DFT results

formula	symmetry	method	refractive index n (λ → ∞)	high-frequency dielectric constant ε∞	optical constant n at 589 nm	zero-frequency electronic birefringence Δn(0)	Δn(589 nm)	Abbe value
triclinic C₂₄H₁₆Br₄Cu₂FeN₈	P-1, #2	r2SCAN+rVV10 shifted to the HSE06 gap	1.92	3.68	1.99	0.327	0.361	15